Computed values

With DFT-PBEsol, we obtain for rock-salt titanium(III) nitride [Fm-3m] (+3.6% [001]/[110] shear strain) an electron-phonon resistivity at 300 K of 14.1 uOhm cm. Experiment gives unstrained TiN (face-centred cubic, Fm-3m) a resistivity of 25 μΩ cm (298 K). With DFT-r2SCAN, we obtain for Sr3BaS4 [Pm-3m] a ΔEf of -2.45 eV per atom. Calculations on Sc2InGaN4 [C2/m] with PET-OMat-S (machine-learned potential) yield a mean atomic volume of 11.5 Å³/atom. Calculations on SrNiGaGe2 [I4mm] with BEEF-vdW yield a N(E) within ~0.2 eV of EF of 0.339 states/eV per atom. Calculations on Mg2CdZnSe4 [P-4m2] with PET-OMat-S+D3(BJ) (machine-learned potential) yield a min. optical phonon freq. at Γ (imag. as negative) of 38.84 cm-1, a mean κ_lat (T = 300 K) of 5.667 W/(m K), a κph(300 K) perpendicular to the c axis of 6.485 W/(m K), a c-axis component of the lattice thermal conductivity tensor at 300 K of 4.032 W/(m K) and a κl,avg (300 K, no isotope scattering) of 5.871 W/(m K). Calculations on La2Ir2Ni [Immm] (+4.5% equibiaxial strain in (001)) with DFT (LDA) yield a N(E) within ~0.2 eV of EF of 0.544 states/eV per atom. Calculations on Li4Co [I4/m] with AM05 yield a net magnetization of 0.27 μB/atom. With DFT-HSE06, we obtain for LaAuZnGa2 [I-4m2] (lattice fixed to that of LaCuZnGa2) a N(E) within ~0.2 eV of EF of 0.293 states/eV per atom. Calculations on Ga5AlP2As4 [R3] with GAM yield a transverse elastic wave velocity in the polycrystal of 3.179 km s⁻¹ and a Debye temperature (elastic) of 366.5 K. Calculations on HfIr2Ga [I4/mmm] (-0.8% equibiaxial strain in (001)) with DFT-r2SCAN yield an out-of-plane strain normal to (001) of 0.824 %. Calculations on Mg3Pd2Cu [P4/mmm] with PET-OMAD-S (machine-learned potential) yield a C44 of 62.52 GPa, a polycrystalline Poisson's ratio ν (Hill average) of 0.350, a longitudinal sound speed in the polycrystalline material of 4.464 km s⁻¹, a transverse elastic wave velocity in the polycrystal of 2.142 km s⁻¹ and a Debye temperature (elastic) of 288.1 K. With DFT-PBEsol, we obtain for RbK2InCl4 [P2/m] a mean atomic volume of 31.7 Å³/atom.